Simulation summary

When a (001)-oriented surface of lambda-MnO2 (8.0 Å film) is calculated with r²SCAN (remark: not the ground state), the largest local spin magnetic moment μ_spin is 2.678 Bohr magnetons.

We ran HSE06 on a (100)-oriented surface of Ga4Eu (space group I4/mmm) (4.3 Å film) (remark: doubtful: it includes the strain energy of another functional's geometry) and found that its surface formation energy is 0.8 J m⁻².

When a P dopant on an O site (PO) (next to 3 Sc and 1 Zn) in GaZnScO4 (space group R3m) (1 in 16) is calculated with r²SCAN, the unit cell dimension a is 3.310 Å, the lattice parameter c is 26.28 Å, the average distance from the dopant site to its 4 nearest neighbors is 2.461 Å and the change in average atomic volume is 4.634 %.

When Ga2SSe2 (space group Cm) is calculated with HSE12s, the calculated bandgap is 1.7 eV.

When a (100)-oriented surface of K3OBr (space group P4/mbm) (18.2 Å film) is calculated with HISS, the ionization energy is 2.6 eV.

When a neutral Te-on-Zn antisite (TeZn) (next to 4 Te) in Zn2SeTe (space group Pmm2) (24-atom cell) is calculated with PBEsol (remark: doubtful), the total spin magnetic moment of the cell is 0.200 Bohr magnetons and the largest local spin magnetic moment μ_spin is 0.033 Bohr magnetons.

When a neutral vacancy on the Si sublattice (VSi) (site 2 of 3) in ZnNi3Ca2Si4 (space group P-4m2) (30-atom cell) is calculated with r²SCAN, the mean radial displacement of the defect's first coordination shell (positive outward) is -0.027 Å and the largest displacement magnitude among host-lattice atoms is 0.110 Å.

When Sn3PdSr2 (space group Fmmm) is calculated with PBEsol, the unit cell dimension a is 9.114 Å, the lattice constant b is 9.364 Å and the lattice parameter c is 16.23 Å.

When a neutral Pt-on-Sn antisite (PtSn) in SnPt6Ti (space group P4/mmm) (32-atom cell) is calculated with optPBE-vdW, the density of states within about 0.4 eV of the Fermi energy is 0.595 states/eV per atom.

When a 2D slab of VHfS2Te2 (space group P2/m) (1 layer) is calculated with HSEsol (remark: doubtful: this k-mesh is coarse for a metal), the work function is 5.6 eV.

We ran HSE06 on a neutral vacancy on the P sublattice (VP) in AgScP2O7 (space group C2) (33-atom cell) and found that its calculated largest gap near EF is 2.123 eV, its calculated HOMO-LUMO energy gap ΔEHL is 1.641 eV, its total spin magnetic moment of the cell is 3 Bohr magnetons and its largest local spin magnetic moment μ_spin is 0.674 Bohr magnetons.

When an O dopant on a F site (OF) in SrCsF3 (space group Pm-3m) (1 in 21) is calculated with r²SCAN+D4, the total spin magnetic moment of the cell is 1 Bohr magnetons and the largest local spin magnetic moment μ_spin is 0.927 Bohr magnetons.

When Ni4Mg3P4 (space group C2/m) is calculated with r²SCAN, the unit cell dimension a is 7.341 Å, the lattice constant b is 12.21 Å and the lattice parameter c is 3.757 Å.

When MnReTa2 (space group Pmma) is calculated with TPSS, the density of states within about 0.4 eV of the Fermi energy is 0.340 states/eV per atom.

When a (100)-oriented surface of InLaO (space group P4/nmm) (4.0 Å film) is calculated with r²SCAN, the calculated bandgap is 0.0 eV.

When the (10-10) surface of Ta2RuN3 (space group P-62m) (4.4 Å film) is calculated with HSE06, the calculated bandgap is 0.0 eV.

When Ta substituting for Nb in YNb2Al4 (space group I4/mmm) (1 in 8) is calculated with OFR2 (remark: doubtful: it includes the strain energy of another functional's geometry), the ΔE_sub is 0.2 eV.

When a Te dopant on a Cl site (TeCl) in a sheet of ZnCaAsCl (1 in 8) is calculated with LDA (remark: doubtful), the total spin magnetic moment of the cell is 0.000 Bohr magnetons and the largest local spin magnetic moment μ_spin is 0.000 Bohr magnetons.

When Mo substituting for Hf in cotunnite HfO2 (space group Pnma) (1 in 8) is calculated with mBEEF (remark: doubtful: it includes the strain energy of another functional's geometry), the ΔE_sub is 6.1 eV.

We ran PET-OMat-S (machine-learned potential) on a Ti dopant on a Ca site (TiCa) in SnGa6AgCa2 (space group C222) (1 in 6) and found that its ΔE_sub is 2.5 eV.

We ran HSE06+D3 on TiBrCl (space group Cm) and found that its theoretical density is 4.304 g/cm3, its average nearest-neighbor distance is 2.484 Å, its unit cell dimension a is 5.733 Å, its lattice constant b is 9.925 Å, its lattice parameter c is 6.858 Å and its angle β between the conventional lattice vectors a and c is 104.5 °.

When Hg3Cd2S2Te3 (space group R3m) is calculated with LDA (remark: doubtful: it includes the strain energy of another functional's geometry), the E_f is -0.3 eV/atom.

When a Cl dopant on an O site (ClO) (site 4 of 5) in Nb3NaO8 (space group Pmmn) (1 in 32) is calculated with PBEsol (remark: doubtful), the total spin magnetic moment of the cell is 0.333 Bohr magnetons and the largest local spin magnetic moment μ_spin is 0.041 Bohr magnetons.

When a neutral In vacancy in CsK2InCl6 (space group R3) (40-atom cell, from the pure elements) is calculated with HSE06, the formation energy is 7.7 eV.

When a (110)-oriented surface of AlIn3Pd4 (space group P4/mmm) (4.4 Å film) is calculated with HSE06 (remark: doubtful: it includes the strain energy of another functional's geometry), the surface formation energy is 1.0 J m⁻².

We ran HSE12 on a Sn dopant on a Bi site (SnBi) in BiAgK2 (space group Cmcm) (1 in 8) (remark: doubtful) and found that its calculated largest gap near EF is 0.876 eV and its calculated HOMO-LUMO energy gap ΔEHL is 0.876 eV.

We ran HSEsol on a neutral Se vacancy (site 7 of 8) in NbW2MoSe8 (space group Cm) (24-atom cell) and found that its density of states within about 0.4 eV of the Fermi energy is 0.087 states/eV per atom.

When a film with its surfaces parallel to the (110) planes of AlAg2Ti (about 8 Å thick, with Ta for the outermost Ti) is calculated with HSE06, the work function is 4.5 eV.

We ran SCAN+rVV10 on Heusler InCu2Mn and found that its density of states within about 0.2 eV of the Fermi energy is 0.327 states/eV per atom, its mean carrier speed at the Fermi energy is 8.445 10⁵ m/s, its degree of spin polarisation around EF is -20.18 % and its largest local spin magnetic moment μ_spin is 3.993 Bohr magnetons.

When a neutral vacancy on the Te sublattice (VTe) in Ti3Te2 (space group I4/mmm) (45-atom cell, Ti-rich) is calculated with rVV10, the formation energy is 1.1 eV.

When Ti3SnO7 (space group P21/m) is calculated with HSE06, the unit cell dimension a is 6.551 Å, the lattice constant b is 3.769 Å and the lattice parameter c is 10.73 Å.

When BiCaKI6 (space group P312) is calculated with PBEsol, the c33 is 9.95 GPa, the c44 is 3.80 GPa, the νH is 0.343, the vL (polycrystal) is 1.867 km/s, the isotropic aggregate VS is 0.913 km/s and the θD from elastic constants is 85.83 K.